DFT results

Compound  Space group  System  Functional  Result
NiAs-type NiBi  P63/mmc  -  r²SCAN+rVV10  electronic density of states near the Fermi level (within about 0.2 eV) 0.593 states/eV per atom; avg. Fermi velocity v<sub>F</sub> 6.339 10⁵ m/s
NiMnCoFe<sub>3</sub>  P4mm  constrained to the Fe<sub>3</sub>CoPdNi lattice  GGA-PBEsol  electronic density of states near the Fermi level (within about 0.2 eV) 1.244 states/eV per atom; electron spin polarization in an energy window around E<sub>F</sub> -3.10 %; maximum local spin moment 2.710 μB
ReTiS<sub>4</sub>  P-6m2  -  DFT-LDA  electronic density of states near the Fermi level (within about 0.2 eV) 0.739 states/eV per atom; maximum local spin moment 0.000 μB
MoW<sub>7</sub>  C2/m  under biaxial strain of +2.4% in the (001) plane  GGA-PBEsol  electronic density of states near the Fermi level (within about 0.2 eV) 0.498 states/eV per atom; energy relative to the unstrained structure 30.12 meV/atom; average in-plane stress (tensile positive) 12.22 GPa